* non-crystalline Ta–Hf–O (26.1 at.% Ta, 2.9 at.% Hf and 71 at.% O): r²SCAN (remark: a learned potential made the glass) static dielectric constant 18.1